monoclinic KNa₅H₆ [C2/m]; DFT (r2SCAN); volume 15.3 Å³/atom
triclinic C₁₂H₁₄O₅S [P1̄]; r2SCAN+rVV10; volume 8.9 Å³/atom
Na2NiSe2 [Cmc21]; DFT (r2SCAN); volume 21.2 Å³/atom
Ca8NiAg2 [C2/m]; DFT (r2SCAN); volume 33.6 Å³/atom
Zr2RhIn [P4/mmm]; DFT (r2SCAN); volume 19.8 Å³/atom
orthorhombic Ba₂AuZrTe₅ [Cmc2₁]; r2SCAN+rVV10; volume 33.0 Å³/atom
monoclinic Sr₂PuZrN₄ [P2/m]; DFT (r2SCAN); volume 15.5 Å³/atom
tetragonal VRh₆Al [P4/mmm]; DFT (r2SCAN); volume 13.5 Å³/atom
tetragonal Y₂Cu₃AgGa₄ [P4̄m2]; DFT (r2SCAN); volume 17.4 Å³/atom
KMgIrH6 [P312]; DFT (r2SCAN); volume 12.6 Å³/atom
orthorhombic La₂AuGe₃ [Imm2]; DFT (r2SCAN); volume 23.9 Å³/atom
YPt2Cu3 [P6/mmm]; DFT (r2SCAN); volume 15.9 Å³/atom
hexagonal FrMgBr₃ [P6₃/mmc]; r2SCAN+rVV10; volume 32.7 Å³/atom
tetragonal Ca₅Pd₄Au [P4/mmm]; DFT (r2SCAN); volume 21.9 Å³/atom
tetragonal ordered TiIn₀.₈Ga₀.₂ [P4/mmm]; DFT (r2SCAN); volume 18.4 Å³/atom
rhombohedral Ca₃Pd₂Zn₇ [R3̄m]; DFT (r2SCAN); volume 18.4 Å³/atom
triclinic C₂₂H₁₈Ag₄N₄O₈ [P1̄]; r2SCAN+rVV10; volume 9.6 Å³/atom
cubic Cu₂MoO₄ [Fd3̄m]; DFT (r2SCAN); volume 11.3 Å³/atom
orthorhombic Sr₂Al₃Si₄ [Cmce]; DFT (r2SCAN); volume 20.2 Å³/atom
tetragonal La₂ScAg₃ [P4/mmm]; DFT (r2SCAN); volume 24.8 Å³/atom
tetragonal HfTiSi₂O₈ [I4̄m2]; DFT (r2SCAN); volume 10.3 Å³/atom
YVB4 [Pbam]; DFT (r2SCAN); volume 10.0 Å³/atom
triclinic C₂₂H₃₄MnN₆O₁₂ [P1̄]; r2SCAN+rVV10; volume 8.6 Å³/atom
tetragonal Sc₄CoZn₃ [P4/mmm]; DFT (r2SCAN); volume 17.8 Å³/atom